When Cl on C's site next to Sc on Si's site in 4H-SiC (space group P63mc) (4H polytype, charge -1, spin 1/2, on the hexagonal site of C and the quasi-cubic site of Si, about C1 symmetry, nucleus: C with 4 Si at 1.88 to 1.89 Å, 4.38 Å from the atom with the most spin) is calculated with r2SCAN on HSE06 geometries (remark: in a test radical the isotropic part was over 25% off the all-electron value), the carbon-13 contact hyperfine coupling is 23.8 MHz and the axial component b of the carbon-13 hyperfine tensor (A∥ = a + 2b) is 1.40 MHz.
We ran HSE06 on Au on C's site in C (space group Fd-3m) (charge -1, spin 1, about C3v symmetry, nucleus: C with 4 C at 1.50 to 1.57 Å, 2.57 Å from the atom with the most spin, mean of 6 alike) and found that its carbon-13 contact hyperfine coupling is -6.40 MHz, its axial component b of the carbon-13 hyperfine tensor (A∥ = a + 2b) is -0.49 MHz, its atomic spin population (Voronoi partitioning) is 0.008 electrons, its site-projected net spin of s character (PAW sphere) is -0.002 electrons and its spin-up minus spin-down p occupation in the atom's PAW sphere is -0.009 electrons.